Simulation summary

optB88-vdW//r2SCAN+rVV10 gives the reaction C8H17S* + H2 → OctSH + H* at a full inhibitor layer of 1-octanethiol (bound by OctSH → C8H17S* + ½ H2; 5.9 per nm²) on clean Mo(110) surface (1.54 nm² surface unit cell) (remark: r2SCAN+rVV10 missed its lab check on layers' densities and losses; a higher saddle may lie on the way) a transition-state level, with the zero of energy at the separated reactants of 0.88 eV and a max ΔE‡ from a minimum on the path of 1.80 eV.
transition-state theory on rev-vdW-DF2//r2SCAN+rVV10 predicts that the reaction [C2H6N]* + Mo(cht)(CO)3 → [C2H6N]Mo(cht)(CO)2* + CO (Mo(cht)(CO)3 = tricarbonyl(cycloheptatriene)molybdenum) at a full inhibitor layer of bis(dimethylamino)dimethylsilane (bound by SiMe2(NMe2)2 → SiC4H12N* + C2H6N*; 1.1 per nm²), less one molecule per cell, on clean TiN (100) facet (surface cell area 1.78 nm², p = 10 Pa) (remark: not checked against measurements; a spectator ligand has slipped on or left its metal; an unconfirmed saddle; other bonds change too; with estimated vibrations) has a log₁₀ of the net reaction rate per surface site (s⁻¹) at 150 °C, side reactions ignored of -18.7, a log₁₀ of the net reaction rate per surface site (s⁻¹) at 250 °C, side reactions ignored of -13.3 and a log₁₀ of the net reaction rate per surface site (s⁻¹) at 350 °C, side reactions ignored of -11.6.
r2SCAN+rVV10 predicts that the reaction O-[C3H9Si]* + HfCpCl3 → O-Hf(C5H5)Cl2* + [C3H9Si]Cl (HfCpCl3 = trichloro(cyclopentadienyl)hafnium) at a full inhibitor layer of (dimethylamino)trimethylsilane (bound by SiMe3(NMe2) + H* → SiC3H9* + C2H7N; 2.5 per nm²) on amorphous HfO2 with 6.7 OH per nm² (1.19 nm² cell) (remark: one patch of a glass that a learned potential made) has a QTAIM charge of the reacting O atom at the transition state of -1.42 e, a QTAIM charge of the reacting Si atom at the transition state of 2.91 e, a QTAIM charge of the reacting Hf atom at the transition state of 2.41 e and a QTAIM charge of the reacting Cl atom at the transition state of -0.72 e.
rev-vdW-DF2//r2SCAN+rVV10 gives the reaction [C5H14NSi]* + Y(MeCp)3 → MeCp* + [C5H14NSi]Y(MeCp)2* (Y(MeCp)3 = tris(methylcyclopentadienyl)yttrium) at a full inhibitor layer of (dimethylamino)trimethylsilane (bound by SiMe3(NMe2) → SiC5H14N* + ½ H2; 2.0 per nm²) on clean W(110) surface (1.48 nm² surface unit cell) (remark: not checked against measurements) an adsorbed-product state energy with respect to the isolated reactants of 0.63 eV.
optB88-vdW//r2SCAN+rVV10 predicts that the reaction Ru(tmm)(CO)3 → Ru(tmm)(CO)2* + CO (Ru(tmm)(CO)3 = tricarbonyl(trimethylenemethane)ruthenium) at a full inhibitor layer of octylphosphonic acid (bound by OctPO3H2 + OH* → PC8H18O3* + H2O; 4.1 per nm²), less one molecule per cell, on amorphous SiO2 with 4.1×10¹⁴ OH/cm² (1.45 nm² surface unit cell) (remark: not checked against measurements; a higher saddle may lie on the way; from a constrained structure, not a true saddle; one patch of a glass that a learned potential made; the reference layer relaxed to a lower form; the slab has a lower form) has a transition-state level, with the zero of energy at the separated reactants of 1.71 eV, an energy barrier with respect to the adsorbed state of 2.48 eV and a transition-state destabilization by the inhibitor (positive if raised), inhibited minus uninhibited surface at their respective best sites of 1.01 eV.
transition-state theory on optB88-vdW//r2SCAN+rVV10 gives the reaction Ru(PhEt)* + H2 → Ru(H2)* + PhEt (with the co-reactant's H-H bond parted) on AlN(0001), with NH2 on three in four of the top Al atoms and NH3 on the rest, carrying the product of Ru(PhEt)(Et-chd) → Ru(PhEt)* + Et-chd (surface cell area 1.00 nm², p = 10 Pa) (remark: not checked against measurements; a higher saddle may lie on the way; a lower path may exist; includes a rearrangement of the surface; the polar slab has an unscreened field; the precursor's own reaction is doubtful) an Arrhenius activation energy for reaction from the adsorbed state (250 °C) of 0.85 eV and a log k (base 10, k in s⁻¹) for the surface reaction from the adsorbed state at 250 °C of 3.4.
r2SCAN+rVV10 predicts that the reaction Mo(CO)6 → Mo(CO)5* + CO at a full inhibitor layer of octylphosphonic acid (bound by OctPO3H2 + NH2* → PC8H18O3* + NH3; 4.3 per nm²) on amorphous Si3N4 with surface densities of 4.3 NH2 and 4.3 NH per nm² (1.16 nm² surface unit cell) (remark: not checked against measurements; from a constrained structure, not a true saddle; its edge-sharing tetrahedra may be unusually reactive; one patch of a glass that a learned potential made; other bonds change too; the slab has a lower form) has a transition-state level, with the zero of energy at the separated reactants of 8.05 eV, an energy barrier with respect to the adsorbed state of 8.54 eV and a transition-state destabilization by the inhibitor (positive if raised), inhibited minus uninhibited surface at their respective best sites of 7.51 eV.
rev-vdW-DF2//r2SCAN+rVV10 predicts that the reaction [C5H8N]* + Hf(NMe2)4 → NMe2* + [C5H8N]Hf(NMe2)3* (Hf(NMe2)4 = tetrakis(dimethylamido)hafnium) at a full inhibitor layer of pentanenitrile (bound by BuCN → C5H8N* + ½ H2; 2.5 per nm²) on clean Ru(0001) surface (1.57 nm² surface unit cell) (remark: not checked against measurements; a structure isn't fully relaxed; from a constrained structure, not a true saddle) has a transition-state level, with the zero of energy at the separated reactants of 1.56 eV and an energy barrier with respect to the adsorbed state of 2.24 eV.
transition-state theory on optB88-vdW//r2SCAN+rVV10 predicts that the reaction Ru(tmm)(CO)3 → Ru(tmm)(CO)2* + CO* (and then CO leaves to the gas; Ru(tmm)(CO)3 = tricarbonyl(trimethylenemethane)ruthenium) on Cu(100), with half a layer of Cl in fourfold hollows (c(2×2)) (1.01 nm² cell, gas at 10 Pa) (remark: not checked against measurements) has a −k_B d ln k_des/d(1/T) of the gaseous product at 250 °C of 0.60 eV and a log10 of the desorption rate constant of the gaseous product in s⁻¹ at 250 °C of 9.9.
optB88-vdW//r2SCAN+rVV10 predicts that Hf(NO3)4 adsorbed on wurtzite CoO(0001) with 5.7 bridging OH per nm² (a model of native cobalt oxide) (1.40 nm² surface unit cell) (remark: not checked against measurements; includes a rearrangement of the surface; the adsorbed molecule has a nearly broken bond; this method nearly closes the oxide's gap) has an adsorption energy for molecular (undissociated) adsorption, negative if favourable of -2.73 eV.
transition-state theory on rev-vdW-DF2//r2SCAN+rVV10 predicts that H2 adsorbed on amorphous Ta2O5 with 4.7 OH per nm², carrying the product of O-H* + Ru(EtCp)(dmpd) → O-Ru(EtCp)* + Hdmpd (1.27 nm² cell) (remark: not checked against measurements; a bond of the adsorbed molecule is much longer than in the gas; one patch of a glass that a learned potential made; the precursor's own reaction is doubtful; the slab has a lower form) has a k_B T² d ln k_des/dT for molecular desorption at 250 °C of 0.29 eV, a log10 of the molecular desorption rate constant in s⁻¹ at 150 °C of 12.0 and a log10 of the molecular desorption rate constant in s⁻¹ at 250 °C of 12.7.
transition-state theory on optB88-vdW//r2SCAN+rVV10 gives the reaction RuO3(OH)* + H2 → (RuO3(OH)·H2)* (with its H-H bond parted) on disordered RuO2 layer on Ru(0001), with 3.8 OH per nm² (a model of ruthenium's native oxide), carrying the product of O-H* + RuO4 → O-RuO3(OH)* (surface cell area 1.57 nm², p = 10 Pa) (remark: not checked against measurements; its electronic state is in doubt; one patch of a glass that a learned potential made; the reference surface relaxed to a lower form; the surface rearranged as it relaxed) a log₁₀ of the net reaction rate per surface site (s⁻¹) at 150 °C, side reactions ignored of -8.7, a log₁₀ of the net reaction rate per surface site (s⁻¹) at 250 °C, side reactions ignored of -6.6, a log₁₀ of the net reaction rate per surface site (s⁻¹) at 350 °C, side reactions ignored of -5.1 and a log₁₀ of the net reaction rate per surface site (s⁻¹) at 450 °C, side reactions ignored of -4.1.
transition-state theory on HSE06-D3(BJ)//r2SCAN+rVV10 gives the reaction C6H11* + H2 → C6H12 + H* at a full inhibitor layer of 3-hexyne (bound by hexyne + H* → C6H11*; 2.7 per nm²) on amorphous MoO3 with an OH density of 4.1 nm⁻², as a model of native Mo oxide (surface cell area 1.46 nm², p = 10 Pa) (remark: r2SCAN+rVV10 missed its lab check on layers' densities and losses; one patch of a glass that a learned potential made) an Arrhenius activation energy for reaction from the adsorbed state (250 °C) of 1.73 eV, a log k (base 10, k in s⁻¹) for the surface reaction from the adsorbed state at 250 °C of -4.4 and a log10 of the reaction probability per surface collision at 250 °C of -18.0.
r2SCAN+rVV10 gives the reaction C5H7O2* + H2 → Hacac + H* at a full inhibitor layer of acetylacetone (enol) (bound by Hacac → C5H7O2* + ½ H2; 2.7 per nm²) on clean Co(0001) surface (1.47 nm² surface unit cell) a TS imaginary frequency (lower bound) of 1371 cm⁻¹ and a ZPE correction to E_TS (reference: separated reactants) of 0.04 eV.
transition-state theory on optB88-vdW//r2SCAN+rVV10 predicts that H2O adsorbed on a full inhibitor layer of ethanol (bound by EtOH → C2H5O* + H*; 5.1 per nm²) on bare (001) face of TiSi2 in the C54 structure (Strukturbericht notation) (1.57 nm² surface unit cell) (remark: r2SCAN+rVV10 missed its lab check on layers' densities and losses; the reference surface relaxed to a lower form; the slab has a lower form) has a k_B T² d ln k_des/dT for molecular desorption at 250 °C of 0.33 eV, a log10 of the molecular desorption rate constant in s⁻¹ at 150 °C of 11.7, a log10 of the molecular desorption rate constant in s⁻¹ at 250 °C of 12.5 and a log10 of the molecular desorption rate constant in s⁻¹ at 350 °C of 13.0.
optB88-vdW//r2SCAN+rVV10 gives the reaction MoO2Cl2 → MoO2Cl* + Cl* (opening one of the surface's Si-Ge bonds) on H-covered Si0.5Ge0.5(100)-(2×1) in which both atoms of every dimer carry one H each (1.22 nm² surface unit cell) (remark: r2SCAN+rVV10 missed its lab check on barriers; one random arrangement of the alloy) an energy barrier with respect to the adsorbed state of 1.43 eV and a transition-state level, with the zero of energy at the separated reactants of 0.90 eV.
rev-vdW-DF2//r2SCAN+rVV10 predicts that the reaction [C6H5N]H* + Hf(NMe2)4 → [C6H5N]Hf(NMe2)3* + HNMe2 (Hf(NMe2)4 = tetrakis(dimethylamido)hafnium) at a full inhibitor layer of aniline (bound by aniline → C6H6N* + ½ H2; 3.0 per nm²) on clean Rh(111) surface (0.99 nm² surface unit cell) (remark: not checked against measurements; its electronic state is in doubt; r2SCAN+rVV10's magnetism here may be an artefact) has a transition-state level, with the zero of energy at the separated reactants of -0.20 eV, an energy barrier with respect to the adsorbed state of 0.75 eV, an adsorbed-product state energy with respect to the isolated reactants of -0.88 eV and an energy of the separated products relative to the separated reactants of -0.28 eV.